At the DFT (r2SCAN) level, CdBeS2 (Pna21) (at 300 K) shows a frequency ω at which the normalized cumulative κL of 100 nm grains reaches 50% of 51 1/cm and a frequency ω at which the normalized cumulative κL of 100 nm grains reaches 90% of 215 1/cm. At the r2SCAN+U level, Li8CoO6 (P6_3cm) (evaluated at temperature T = 300 K) shows a frequency ω at which the normalized cumulative κL of 100 nm grains reaches 50% of 100 1/cm and a frequency ω at which the normalized cumulative κL of 100 nm grains reaches 90% of 217 1/cm. At the DFT (r2SCAN) level, AgTaS3 (Cmcm) (evaluated at temperature T = 300 K) shows a frequency ω at which the normalized cumulative κL of 100 nm grains reaches 50% of 106 1/cm and a frequency ω at which the normalized cumulative κL of 100 nm grains reaches 90% of 250 1/cm. According to r2SCAN+U, MgNiW2O8 (P1) (at 300 K) has a frequency ω at which the normalized cumulative κL of 100 nm grains reaches 50% of 71 1/cm and a frequency ω at which the normalized cumulative κL of 100 nm grains reaches 90% of 255 1/cm. According to r2SCAN+U, DyCrTeO6 (P-31c) (evaluated at temperature T = 300 K) has a frequency ω at which the normalized cumulative κL of 100 nm grains reaches 50% of 91 1/cm and a frequency ω at which the normalized cumulative κL of 100 nm grains reaches 90% of 322 1/cm. According to r2SCAN+U, La4NiCo3O12 (P-1) (at 600 K) has a frequency ω at which the normalized cumulative κL of 100 nm grains reaches 50% of 72 1/cm and a frequency ω at which the normalized cumulative κL of 100 nm grains reaches 90% of 329 1/cm. At the DFT (r2SCAN) level, ZnAuF5 (P-1) (evaluated at temperature T = 300 K) shows a frequency ω at which the normalized cumulative κL of 100 nm grains reaches 50% of 52 1/cm and a frequency ω at which the normalized cumulative κL of 100 nm grains reaches 90% of 203 1/cm. At the r2SCAN+rVV10 level, zinc(II) chloride (Pna2_1) (evaluated at temperature T = 300 K) shows a frequency ω at which the normalized cumulative κL of 100 nm grains reaches 50% of 37 1/cm and a frequency ω at which the normalized cumulative κL of 100 nm grains reaches 90% of 90 1/cm.